Relaxed structures from a DFT study of the etch step CF4(g) → CF3 (on 2 Zr) + F (on 1 Zr) (CF4 breaking its C-F bond) on bare ZrN(100)

They can include metastable forms and reference structures, such as a clean host or a free molecule. Learned potentials proposed many of the starting structures, and made any amorphous part.

A slab (CF4N52Zr52), relaxed in r2SCAN+rVV10 with the first 52 atoms held:
109
Lattice="11.6696 0 0 0 11.6696 0 0 0 25" pbc="T T F"
N 0 0 6
Zr 2.244 0.449 6
N 4.488 0.898 6
Zr 6.732 1.347 6
N 8.977 1.795 6
Zr 11.221 2.244 6
N 1.795 2.693 6
Zr 4.04 3.142 6
N 6.284 3.591 6
Zr 8.528 4.04 6
N 10.772 4.488 6
Zr 1.347 4.937 6
N 3.591 5.386 6
Zr 5.835 5.835 6
N 8.079 6.284 6
Zr 10.323 6.732 6
N 0.898 7.181 6
Zr 3.142 7.63 6
N 5.386 8.079 6
Zr 7.63 8.528 6
N 9.874 8.977 6
Zr 0.449 9.425 6
N 2.693 9.874 6
Zr 4.937 10.323 6
N 7.181 10.772 6
Zr 9.425 11.221 6
Zr 0 0 8.289
N 2.244 0.449 8.289
Zr 4.488 0.898 8.289
N 6.732 1.347 8.289
Zr 8.977 1.795 8.289
N 11.221 2.244 8.289
Zr 1.795 2.693 8.289
N 4.04 3.142 8.289
Zr 6.284 3.591 8.289
N 8.528 4.04 8.289
Zr 10.772 4.488 8.289
N 1.347 4.937 8.289
Zr 3.591 5.386 8.289
N 5.835 5.835 8.289
Zr 8.079 6.284 8.289
N 10.323 6.732 8.289
Zr 0.898 7.181 8.289
N 3.142 7.63 8.289
Zr 5.386 8.079 8.289
N 7.63 8.528 8.289
Zr 9.874 8.977 8.289
N 0.449 9.425 8.289
Zr 2.693 9.874 8.289
N 4.937 10.323 8.289
Zr 7.181 10.772 8.289
N 9.425 11.221 8.289
Zr 2.245 0.449 10.579
N 4.488 0.897 10.607
Zr 6.733 1.346 10.581
N 8.978 1.795 10.607
Zr 11.221 2.244 10.579
N 1.794 2.694 10.61
Zr 4.039 3.141 10.58
N 6.283 3.592 10.607
Zr 8.527 4.039 10.579
N 10.771 4.489 10.607
Zr 1.347 4.94 10.583
N 3.591 5.385 10.607
Zr 5.834 5.836 10.579
N 8.079 6.283 10.607
Zr 10.325 6.736 10.585
N 0.899 7.181 10.594
Zr 3.139 7.629 10.584
N 5.387 8.08 10.608
Zr 7.634 8.528 10.583
N 9.874 8.978 10.595
Zr 0.447 9.422 10.583
N 2.692 9.875 10.607
Zr 4.938 10.322 10.579
N 7.181 10.771 10.606
Zr 9.426 11.218 10.584
N 0.001 11.668 10.608
Zr 11.668 0.001 12.778
Zr 4.489 0.897 12.779
Zr 8.976 1.795 12.78
Zr 1.796 2.693 12.781
Zr 6.284 3.59 12.779
Zr 10.772 4.486 12.777
Zr 3.59 5.388 12.779
Zr 8.076 6.284 12.777
Zr 0.897 7.183 12.777
Zr 5.386 8.08 12.78
Zr 9.877 8.975 12.777
Zr 2.694 9.873 12.777
Zr 7.183 10.772 12.778
N 2.245 0.451 12.919
N 6.732 1.346 12.923
N 11.221 2.244 12.921
N 4.039 3.142 12.92
N 8.527 4.039 12.921
N 1.346 4.935 12.925
N 5.835 5.834 12.921
N 10.323 6.732 12.921
N 3.143 7.632 12.928
N 7.629 8.526 12.926
N 0.449 9.427 12.913
N 4.938 10.324 12.921
N 9.427 11.222 12.926
F 0.442 7.45 15.536
F 10.296 8.659 15.531
F 10.231 6.597 16.194
C 10.96 7.691 16.165
F 11.224 8.092 17.392

A slab (CF4N52Zr52), relaxed in r2SCAN+rVV10 with the first 52 atoms held:
109
Lattice="11.6696 0 0 0 11.6696 0 0 0 25" pbc="T T F"
N 0 0 6
Zr 2.244 0.449 6
N 4.488 0.898 6
Zr 6.732 1.347 6
N 8.977 1.795 6
Zr 11.221 2.244 6
N 1.795 2.693 6
Zr 4.04 3.142 6
N 6.284 3.591 6
Zr 8.528 4.04 6
N 10.772 4.488 6
Zr 1.347 4.937 6
N 3.591 5.386 6
Zr 5.835 5.835 6
N 8.079 6.284 6
Zr 10.323 6.732 6
N 0.898 7.181 6
Zr 3.142 7.63 6
N 5.386 8.079 6
Zr 7.63 8.528 6
N 9.874 8.977 6
Zr 0.449 9.425 6
N 2.693 9.874 6
Zr 4.937 10.323 6
N 7.181 10.772 6
Zr 9.425 11.221 6
Zr 0 0 8.289
N 2.244 0.449 8.289
Zr 4.488 0.898 8.289
N 6.732 1.347 8.289
Zr 8.977 1.795 8.289
N 11.221 2.244 8.289
Zr 1.795 2.693 8.289
N 4.04 3.142 8.289
Zr 6.284 3.591 8.289
N 8.528 4.04 8.289
Zr 10.772 4.488 8.289
N 1.347 4.937 8.289
Zr 3.591 5.386 8.289
N 5.835 5.835 8.289
Zr 8.079 6.284 8.289
N 10.323 6.732 8.289
Zr 0.898 7.181 8.289
N 3.142 7.63 8.289
Zr 5.386 8.079 8.289
N 7.63 8.528 8.289
Zr 9.874 8.977 8.289
N 0.449 9.425 8.289
Zr 2.693 9.874 8.289
N 4.937 10.323 8.289
Zr 7.181 10.772 8.289
N 9.425 11.221 8.289
N 0 0 10.606
Zr 2.245 0.449 10.58
N 4.489 0.897 10.606
Zr 6.733 1.347 10.581
N 8.977 1.793 10.608
Zr 11.22 2.244 10.58
N 1.795 2.693 10.607
Zr 4.039 3.142 10.58
N 6.284 3.591 10.606
Zr 8.528 4.04 10.581
N 10.772 4.49 10.608
Zr 1.347 4.937 10.58
N 3.591 5.387 10.606
Zr 5.835 5.835 10.581
N 8.078 6.283 10.603
Zr 10.322 6.736 10.583
N 0.898 7.181 10.606
Zr 3.141 7.631 10.579
N 5.388 8.079 10.607
Zr 7.635 8.529 10.585
N 9.876 8.977 10.591
Zr 0.445 9.424 10.584
N 2.691 9.874 10.608
Zr 4.938 10.323 10.58
N 7.181 10.773 10.604
Zr 9.426 11.217 10.583
Zr 0 0 12.777
Zr 4.488 0.898 12.778
Zr 8.976 1.796 12.779
Zr 1.795 2.693 12.778
Zr 6.284 3.591 12.778
Zr 10.772 4.487 12.779
Zr 3.591 5.386 12.778
Zr 8.079 6.284 12.775
Zr 0.898 7.182 12.777
Zr 5.384 8.079 12.776
Zr 9.875 8.977 12.778
Zr 2.693 9.874 12.779
Zr 7.181 10.772 12.775
N 2.244 0.449 12.92
N 6.732 1.347 12.922
N 11.221 2.244 12.921
N 4.039 3.142 12.921
N 8.528 4.039 12.923
N 1.347 4.937 12.921
N 5.835 5.835 12.922
N 10.323 6.731 12.921
N 3.142 7.63 12.921
N 7.631 8.528 12.92
N 0.45 9.426 12.924
N 4.937 10.323 12.923
N 9.424 11.221 12.922
F 9.767 8.931 15.441
F 8.241 7.475 15.959
F 7.781 9.592 16.016
C 8.71 8.68 16.229
F 9.108 8.731 17.484

A slab (CF4N52Zr52), relaxed in r2SCAN+rVV10 with the first 52 atoms held:
109
Lattice="11.6696 0 0 0 11.6696 0 0 0 25" pbc="T T F"
N 0 0 6
Zr 2.244 0.449 6
N 4.488 0.898 6
Zr 6.732 1.347 6
N 8.977 1.795 6
Zr 11.221 2.244 6
N 1.795 2.693 6
Zr 4.04 3.142 6
N 6.284 3.591 6
Zr 8.528 4.04 6
N 10.772 4.488 6
Zr 1.347 4.937 6
N 3.591 5.386 6
Zr 5.835 5.835 6
N 8.079 6.284 6
Zr 10.323 6.732 6
N 0.898 7.181 6
Zr 3.142 7.63 6
N 5.386 8.079 6
Zr 7.63 8.528 6
N 9.874 8.977 6
Zr 0.449 9.425 6
N 2.693 9.874 6
Zr 4.937 10.323 6
N 7.181 10.772 6
Zr 9.425 11.221 6
Zr 0 0 8.289
N 2.244 0.449 8.289
Zr 4.488 0.898 8.289
N 6.732 1.347 8.289
Zr 8.977 1.795 8.289
N 11.221 2.244 8.289
Zr 1.795 2.693 8.289
N 4.04 3.142 8.289
Zr 6.284 3.591 8.289
N 8.528 4.04 8.289
Zr 10.772 4.488 8.289
N 1.347 4.937 8.289
Zr 3.591 5.386 8.289
N 5.835 5.835 8.289
Zr 8.079 6.284 8.289
N 10.323 6.732 8.289
Zr 0.898 7.181 8.289
N 3.142 7.63 8.289
Zr 5.386 8.079 8.289
N 7.63 8.528 8.289
Zr 9.874 8.977 8.289
N 0.449 9.425 8.289
Zr 2.693 9.874 8.289
N 4.937 10.323 8.289
Zr 7.181 10.772 8.289
N 9.425 11.221 8.289
N 0 0 10.606
Zr 2.244 0.449 10.58
N 4.489 0.898 10.606
Zr 6.733 1.348 10.58
N 8.977 1.795 10.608
Zr 11.22 2.243 10.579
N 1.794 2.693 10.607
Zr 4.04 3.142 10.58
N 6.284 3.591 10.605
Zr 8.527 4.042 10.582
N 10.772 4.489 10.608
Zr 1.347 4.937 10.58
N 3.591 5.386 10.607
Zr 5.837 5.835 10.583
N 8.078 6.283 10.598
Zr 10.32 6.734 10.582
N 0.896 7.18 10.607
Zr 3.142 7.63 10.579
N 5.387 8.08 10.606
Zr 7.633 8.527 10.584
N 9.875 8.977 10.595
Zr 0.446 9.425 10.584
N 2.692 9.874 10.607
Zr 4.937 10.324 10.58
N 7.181 10.771 10.606
Zr 9.426 11.218 10.584
Zr 11.668 -0.001 12.778
Zr 4.488 0.898 12.778
Zr 8.976 1.795 12.779
Zr 1.796 2.693 12.778
Zr 6.284 3.592 12.778
Zr 10.772 4.486 12.777
Zr 3.591 5.386 12.778
Zr 8.08 6.286 12.778
Zr 0.899 7.183 12.777
Zr 5.383 8.079 12.776
Zr 9.874 8.975 12.777
Zr 2.693 9.874 12.778
Zr 7.18 10.773 12.776
N 2.244 0.449 12.92
N 6.731 1.347 12.921
N 11.221 2.245 12.92
N 4.039 3.142 12.921
N 8.529 4.039 12.925
N 1.347 4.936 12.92
N 5.834 5.837 12.925
N 10.324 6.732 12.911
N 3.142 7.63 12.922
N 7.63 8.527 12.919
N 0.45 9.425 12.925
N 4.937 10.324 12.923
N 9.423 11.222 12.925
F 9.624 8.563 15.523
F 8.387 6.768 15.556
C 8.655 7.917 16.177
F 7.574 8.664 16.217
F 9.072 7.653 17.398
